Calculations on BaAu9Bi2 (space group R-3m) with DFT-r2SCAN yield an interband ε2 (3 eV) of 16 and an interband ε2 (5 eV) of 5.9.